Simulation summary

ωB97M-V/C-PCM//B3LYP-D4 gives the aqueous cleavage of the Si-O bond of Si(OH)3-OHf(OH)3 (a cluster model of a silicate of Hf) by H3PO4 (3 further explicit waters, etchant at 1 mol/L, associative path) (remark: this method missed its lab check; the change with temperature is unreliable; the metal has fewer neighbors than in many solids, so may react far more easily than its film; the metal may hold too few waters; forms with a further bridge, which can be much lower, were left out) a log10 of the reaction rate per bond in 1/s from the Eyring equation at 80 °C with 1 M etchant of 4.2 and a log10 of the reaction rate per bond in 1/s from the Eyring equation at 160 °C with 1 M etchant of 5.6. LC-ωPBE-D3(BJ)/SMD//B3LYP-D4 predicts that the aqueous cleavage of the Ga-O bond of Ga(OH)2(H2O)-OSi(OH)3 (a cluster model of a silicate of Ga) by F⁻ (3 further explicit waters, etchant at 1 mol/L, a path on which the metal first binds the new group) (remark: this method missed its lab check; the change with temperature is unreliable; the metal has fewer neighbors than in many solids, so may react far more easily than its film; the metal may hold too few waters; ωB97M-V's barriers on metals are below measured ones; forms with a further bridge, which can be much lower, were left out) has a log10 of the reaction rate per bond in 1/s from the Eyring equation at 80 °C with 1 M etchant of 4.4. ωB97M-V/C-PCM//B3LYP-D4 predicts that the acid-hydrolytic rupture of the Si–N linkage of Si(NH2)2(OH)-NH2 (a molecular model of silicon nitride) by H3O⁺ in aqueous media (3 further explicit waters, etchant at 1 mol/L, associative path) (remark: this method missed its lab check; the change with temperature is unreliable; ωB97M-V's Si-N barriers are far below those from measured etch rates) has a log10 of the reaction rate per bond in 1/s from the Eyring equation at 80 °C with 1 M etchant of 8.7 and a log10 of the reaction rate per bond in 1/s from the Eyring equation at 160 °C with 1 M etchant of 9.0. r²SCAN-D4/SMD//B3LYP-D4 gives Si-Si bond oxidation by H2O2 in water (silicon cluster model SiH(SiH3)F-SiH3) (3 further explicit waters, etchant at 1 mol/L, multistep oxidation) (remark: this method missed its lab check; the change with temperature is unreliable) a log10 of the reaction rate per bond in 1/s from the Eyring equation at 80 °C with 1 M etchant of 5.8. ωB97M-V/C-PCM//B3LYP-D4 gives the breaking of the Si-O bond in a cluster model of SiO2, Si(OSiH3)3-OH, by H3PO4 with H3O⁺ participation in the aqueous phase (3 further explicit waters, etchant at 1 mol/L, its parts already together, associative path) (remark: this method missed its lab check; the change with temperature is unreliable) a decadic logarithm of the Eyring–Polanyi rate per bond in s⁻¹ at 80 °C with the pre-formed etchant complex at 1 mol dm⁻³ of 1.5 and a decadic logarithm of the Eyring–Polanyi rate per bond in s⁻¹ at 160 °C with the pre-formed etchant complex at 1 mol dm⁻³ of 1.7. r²SCAN-D4/SMD//B3LYP-D4 gives the reaction of HF with In(OH)2(H2O)–PH2 (model compound for InP) that cleaves the In–P linkage in aqueous solution (no further explicit waters, etchant at 1 mol/L, a path on which the metal first binds the new group) (remark: this method missed its lab check; the change with temperature is unreliable; the metal has fewer neighbors than in many solids, so may react far more easily than its film; the metal may hold too few waters; ωB97M-V's barriers on metals are below measured ones) a log10 of the reaction rate per bond in 1/s from the Eyring equation at 80 °C with 1 M etchant of -1.0. PBE0-D3(BJ)/SMD//B3LYP-D4 gives the reaction of HBr with In(OH)2(H2O)–PH2 (model compound for InP) that cleaves the In–P linkage in aqueous solution (3 further explicit waters, etchant at 1 mol/L, its parts already together, a path on which the metal first binds the new group) (remark: this method missed its lab check; the change with temperature is unreliable; a lower path may exist; the metal has fewer neighbors than in many solids, so may react far more easily than its film; the metal may hold too few waters; ωB97M-V's barriers on metals are below measured ones) a decadic logarithm of the Eyring–Polanyi rate per bond in s⁻¹ at 80 °C with the pre-formed etchant complex at 1 mol dm⁻³ of -6.3. r²SCAN-D4/SMD//B3LYP-D4 predicts that the aqueous oxidation of the Si-Si bond of Si(OH)3-SiH3 (a cluster model of silicon) by peracetic acid with HF (3 further explicit waters, etchant at 1 mol/L, its parts already together, multistep oxidation) (remark: this method missed its lab check; the change with temperature is unreliable) has a decadic logarithm of the Eyring–Polanyi rate per bond in s⁻¹ at 80 °C with the pre-formed etchant complex at 1 mol dm⁻³ of 2.8. PBE0-D3(BJ)/SMD//B3LYP-D4 predicts that the aqueous-phase hydrolysis of the Si-N linkage by H3O⁺ in the Si(NH2)3-N(CH3)SiH3 cluster representing SiCN (3 further explicit waters, etchant at 1 mol/L, associative path) (remark: this method missed its lab check; the change with temperature is unreliable; probably overstates the barrier, as another protonated group would leave first; ωB97M-V's Si-N barriers are far below those from measured etch rates) has a log10 of the reaction rate per bond in 1/s from the Eyring equation at 80 °C with 1 M etchant of 2.8 and a log10 of the reaction rate per bond in 1/s from the Eyring equation at 160 °C with 1 M etchant of 4.5. r²SCAN-D4/SMD//B3LYP-D4 predicts that the reaction in which Cl2 in water oxidizes the germanium–silicon bond of the SiGe model cluster Ge(SiH3)(OH)2-SiH3 (3 further explicit waters, etchant at 1 mol/L, one-step oxidation) (remark: this method missed its lab check; the change with temperature is unreliable; ωB97M-V's barriers for Ge and SiGe are far above those from measured etch rates) has a log10 of the reaction rate per bond in 1/s from the Eyring equation at 80 °C with 1 M etchant of 5.0. LC-ωPBE-D3(BJ)/SMD//B3LYP-D4 predicts that the aqueous cleavage of the Si-O bond of Si(OH)3-OB(OH)3⁻ (a cluster model of borosilicate glass) by water (3 further explicit waters, in pure water, associative path) (remark: this method missed its lab check; the change with temperature is unreliable) has a log10 k (Eyring, per bond, k in s⁻¹, 80 °C, pure water) of -3.6 and a log10 k (Eyring, per bond, k in s⁻¹, 160 °C, pure water) of -2.6. r²SCAN-D4/SMD//B3LYP-D4 gives H2SO4-facilitated water attack on cluster-modeled SiO2 (Si(OSiH3)(OH)2-OSiH3) with Si-O bond rupture in an aqueous medium (3 further explicit waters, etchant at 1 mol/L, its parts already together, associative path) (remark: this method missed its lab check; the change with temperature is unreliable) a decadic logarithm of the Eyring–Polanyi rate per bond in s⁻¹ at 80 °C with the pre-formed etchant complex at 1 mol dm⁻³ of 0.8 and a decadic logarithm of the Eyring–Polanyi rate per bond in s⁻¹ at 160 °C with the pre-formed etchant complex at 1 mol dm⁻³ of 1.2. LC-ωPBE-D3(BJ)/SMD//B3LYP-D4 predicts that the aqueous oxidation of the Si-Si bond of SiHF-Si on an edge of a ten-atom cage cut from silicon and capped with H, as on a (100) face (a cluster model of silicon) by peracetic acid (3 further explicit waters, etchant at 1 mol/L, multistep oxidation) (remark: this method missed its lab check; the change with temperature is unreliable; a structure keeps a stray imaginary mode) has a log10 of the reaction rate per bond in 1/s from the Eyring equation at 80 °C with 1 M etchant of -1.5. PBE0-D3(BJ)/SMD//B3LYP-D4 gives the aqueous cleavage of the Al-N bond of Al(OH)2(H2O)-NHAl(OH)2(H2O) (a cluster model of AlN) by OH⁻ (3 further explicit waters, etchant at 1 mol/L, hydrolysis) (remark: this method missed its lab check; the change with temperature is unreliable; the metal has fewer neighbors than in many solids, so may react far more easily than its film; the metal may hold too few waters; ωB97M-V's barriers on metals are below measured ones; forms with a further bridge, which can be much lower, were left out) a log10 of the reaction rate per bond in 1/s from the Eyring equation at 80 °C with 1 M etchant of 5.0. LC-ωPBE-D3(BJ)/SMD//B3LYP-D4 gives hydrolysis of the Si–N bond in the SiCN cluster model Si(CH3)(NH2)2-NHSiH3 by H2O in aqueous solution (3 further explicit waters, in pure water, associative path) (remark: this method missed its lab check; the change with temperature is unreliable; ωB97M-V's Si-N barriers are far below those from measured etch rates) a log10 k (Eyring, per bond, k in s⁻¹, 80 °C, pure water) of 0.7 and a log10 k (Eyring, per bond, k in s⁻¹, 160 °C, pure water) of 1.4. LC-ωPBE-D3(BJ)/SMD//B3LYP-D4 gives the cleavage of the Si-O bond in the hydrogen silsesquioxane model cluster SiH2(OH)-OSiH3 by aqueous H3PO4 (3 further explicit waters, etchant at 1 mol/L, associative path) (remark: this method missed its lab check; the change with temperature is unreliable) a log10 of the reaction rate per bond in 1/s from the Eyring equation at 80 °C with 1 M etchant of 1.3 and a log10 of the reaction rate per bond in 1/s from the Eyring equation at 160 °C with 1 M etchant of 1.5. r²SCAN-D4/SMD//B3LYP-D4 gives the aqueous oxidation of the Si-Si bond of SiH(GeH3)(SiH3)-SiH3 (a cluster model of SiGe) by HO2⁻ (3 further explicit waters, etchant at 1 mol/L, multistep oxidation) (remark: this method missed its lab check; the change with temperature is unreliable) a log10 of the reaction rate per bond in 1/s from the Eyring equation at 80 °C with 1 M etchant of 6.3. ωB97M-V/C-PCM//B3LYP-D4 gives Si–O bond cleavage in Si(OH)2F-OSiH3 (SiO2 cluster model) by two HF molecules in aqueous solution (3 further explicit waters, etchant at 1 mol/L, its parts already together, associative path) (remark: this method missed its lab check; the change with temperature is unreliable) a decadic logarithm of the Eyring–Polanyi rate per bond in s⁻¹ at 80 °C with the pre-formed etchant complex at 1 mol dm⁻³ of 2.9. LC-ωPBE-D3(BJ)/SMD//B3LYP-D4 gives the aqueous oxidation of the Ge-Te bond of GeH2(OH)-TeGeH3 (a cluster model of GeTe) by H2O2 (3 further explicit waters, etchant at 1 mol/L, multistep oxidation) (remark: this method missed its lab check; the change with temperature is unreliable; B3LYP-D4 and ωB97M-V disagree, so the saddle may be misplaced) a log10 of the reaction rate per bond in 1/s from the Eyring equation at 80 °C with 1 M etchant of -9.7. r²SCAN-D4/SMD//B3LYP-D4 predicts that the aqueous cleavage of the Si-F bond of Si(OSiH3)3-F (a cluster model of fluorinated SiO2) by water (helped by NH4⁺) (3 further explicit waters, etchant at 1 mol/L, associative path) (remark: this method missed its lab check; the change with temperature is unreliable) has a log10 of the reaction rate per bond in 1/s from the Eyring equation at 80 °C with 1 M etchant of 0.1. LC-ωPBE-D3(BJ)/SMD//B3LYP-D4 gives the reaction GeH(GeH3)(OH)-GeH3 + H2O (Ge-Ge cleavage, aqueous, Ge cluster model) (3 further explicit waters, in pure water, direct path with no adduct) (remark: this method missed its lab check; the change with temperature is unreliable; ωB97M-V's barriers for Ge and SiGe are far above those from measured etch rates) a log10 k (Eyring, per bond, k in s⁻¹, 80 °C, pure water) of -11.4 and a log10 k (Eyring, per bond, k in s⁻¹, 160 °C, pure water) of -8.4. LC-ωPBE-D3(BJ)/SMD//B3LYP-D4 predicts that the aqueous cleavage of the Ga-N bond of Ga(OH)2(H2O)-NHGa(OH)2(H2O) (a cluster model of GaN) by F⁻ (3 further explicit waters, etchant at 1 mol/L, a path on which the metal first binds the new group) (remark: this method missed its lab check; the change with temperature is unreliable; the metal has fewer neighbors than in many solids, so may react far more easily than its film; the metal may hold too few waters; ωB97M-V's barriers on metals are below measured ones; forms with a further bridge, which can be much lower, were left out) has a log10 of the reaction rate per bond in 1/s from the Eyring equation at 80 °C with 1 M etchant of 3.8. r²SCAN-D4/SMD//B3LYP-D4 predicts that the aqueous cleavage of the Si-Si bond of Si(SiH3)2(OH)-SiH3 (a cluster model of silicon) by water (4 further explicit waters, in pure water, associative path) (remark: this method missed its lab check; the change with temperature is unreliable) has a log10 k (Eyring, per bond, k in s⁻¹, 80 °C, pure water) of -2.6 and a log10 k (Eyring, per bond, k in s⁻¹, 160 °C, pure water) of -1.5. r²SCAN-D4/SMD//B3LYP-D4 predicts that the wet-etch step in which aqueous OH⁻ breaks the Si-Ge bond of the SiGe cluster model Si(GeH3)2(OH)-GeH3 (3 further explicit waters, etchant at 1 mol/L, associative path) (remark: this method missed its lab check; the change with temperature is unreliable; ωB97M-V's barriers for Ge and SiGe are far above those from measured etch rates) has a log10 of the reaction rate per bond in 1/s from the Eyring equation at 80 °C with 1 M etchant of 3.8. r²SCAN-D4/SMD//B3LYP-D4 gives the aqueous cleavage of the Si-Si bond of Si(SiH3)F2-SiH3 (a cluster model of silicon) by OH⁻ (3 further explicit waters, etchant at 1 mol/L, associative path) (remark: this method missed its lab check; the change with temperature is unreliable) a log10 of the reaction rate per bond in 1/s from the Eyring equation at 80 °C with 1 M etchant of 6.9. r²SCAN-D4/SMD//B3LYP-D4 predicts that the aqueous cleavage of the Si-Si bond of SiH(OH)-SiH2 in the ring SiH(OH)(SiH2)4 (a cluster model of amorphous silicon) by HF (3 further explicit waters, etchant at 1 mol/L, associative path) (remark: this method missed its lab check; the change with temperature is unreliable) has a log10 of the reaction rate per bond in 1/s from the Eyring equation at 80 °C with 1 M etchant of 1.1. LC-ωPBE-D3(BJ)/SMD//B3LYP-D4 predicts that the aqueous cleavage of the Si-B bond of Si(OH)3-BH3⁻ (a cluster model of boron-doped silicon) by OH⁻ (3 further explicit waters, etchant at 1 mol/L, dissociative path) (remark: this method missed its lab check; the change with temperature is unreliable; continuum solvation is poor at so high a charge) has a log10 of the reaction rate per bond in 1/s from the Eyring equation at 80 °C with 1 M etchant of -9.3. LC-ωPBE-D3(BJ)/SMD//B3LYP-D4 gives the aqueous cleavage of the Si-N bond of SiF3-N(SiH3)2 (a cluster model of silicon nitride) by HF2⁻ (3 further explicit waters, etchant at 1 mol/L, associative path) (remark: this method missed its lab check; the change with temperature is unreliable; ωB97M-V's Si-N barriers are far below those from measured etch rates) a log10 of the reaction rate per bond in 1/s from the Eyring equation at 80 °C with 1 M etchant of 6.5. ωB97M-V/C-PCM//B3LYP-D4 predicts that the wet-etch step in which aqueous HF2⁻ breaks the Si-O bond of the SiO2 cluster model Si(OH)3-OSi(OH)3 (3 further explicit waters, etchant at 1 mol/L, associative path) (remark: this method missed its lab check; the change with temperature is unreliable) has a log10 of the reaction rate per bond in 1/s from the Eyring equation at 80 °C with 1 M etchant of 5.1. LC-ωPBE-D3(BJ)/SMD//B3LYP-D4 predicts that the aqueous cleavage of the Si-Si bond of SiH-Si under the dimer of a nine-atom cage cut from Si(100) and capped with H (a cluster model of silicon) by F⁻ (3 further explicit waters, etchant at 1 mol/L, direct path with no adduct) (remark: this method missed its lab check; the change with temperature is unreliable) has a log10 of the reaction rate per bond in 1/s from the Eyring equation at 80 °C with 1 M etchant of -9.2. ωB97M-V/C-PCM//B3LYP-D4 predicts that the aqueous cleavage of the Si-Si bond of Si(OH)3-SiH3 (a cluster model of silicon) by F⁻ (6 further explicit waters, etchant at 1 mol/L, associative path) (remark: this method missed its lab check; the change with temperature is unreliable) has a log10 of the reaction rate per bond in 1/s from the Eyring equation at 80 °C with 1 M etchant of 6.2. LC-ωPBE-D3(BJ)/SMD//B3LYP-D4 gives the aqueous cleavage of the Ga-Sb bond of GaCl2(H2O)-SbH2 (a cluster model of GaSb) by HCl (3 further explicit waters, etchant at 1 mol/L, its parts already together, a path on which the metal first binds the new group) (remark: this method missed its lab check; the change with temperature is unreliable; the metal has fewer neighbors than in many solids, so may react far more easily than its film; the metal may hold too few waters; ωB97M-V's barriers on metals are below measured ones) a decadic logarithm of the Eyring–Polanyi rate per bond in s⁻¹ at 80 °C with the pre-formed etchant complex at 1 mol dm⁻³ of 4.8.